DFT results

- R-3m LaCuO2(01-12) on P63/mmc YCuO2(11-22), fit 2: r2SCAN+rVV10 with HSE06 band edges valence offset (film less substrate) -0.533 eV, conduction offset (film less substrate) -0.645 eV
- C2 Ni5Ge3(100) on P-3m1 BaMg2Sb2(10-11): r2SCAN+rVV10 (remark: this method failed a lab check: work of separation) work of separation 1.63 J/m²
- P63/mmc CuAlO2(10-10) on P-4m2 AlGaAs2(001) [zincblende (100)]: r2SCAN+rVV10 work of separation 0.586 J/m², shortest distance across 2.02 Å, interface dipole -0.720 eV
- tetragonal SnO (001) grown on cubic NaBr (100): r2SCAN+rVV10 work of separation 0.177 J/m², shortest distance across 3.75 Å, interface dipole -0.0372 eV
- C3NbTi5 in C2/m, No. 12: r2SCAN volume 13.3 Å³/atom
- trigonal IrGe4 (0001) grown on hexagonal MoS2 (0001): r2SCAN+rVV10 (remark: this method failed a lab check: work of separation) work of separation 0.697 J/m²
- SeZr2 in P6_3/mmc, No. 194: r2SCAN density 6.60 g/cm³, energy above competing phases 41 meV/atom, cohesive energy 5.65 eV/atom, states at Fermi level 0.47 per eV per atom
- fcc Ag (110) grown on rhombohedral LaSb5O12 (10-14): r2SCAN+rVV10 (remark: this method failed a lab check: work of separation) work of separation 0.993 J/m²
- P-421m BaTe3(100) on P63/mmc MoSe2(0001): r2SCAN+rVV10 work of separation 0.232 J/m², shortest distance across 3.42 Å, interface dipole -0.0917 eV
- CdIn2GeN4 in I-42m: r2SCAN shear modulus 63 GPa, Young's modulus 166 GPa
- fcc Ac (100) grown on cubic BaO (100): r2SCAN+rVV10 shortest distance across 2.46 Å, interface dipole 1.85 eV
- Ca(111) on Ga-ended Ti2GaC(0001) (211 MAX structure): r2SCAN+rVV10 work of separation 2.11 J/m², work of adhesion (at most twice the metal's surface energy) 1.12 J/m², contact angle 0 degrees, spacing 2.13 Å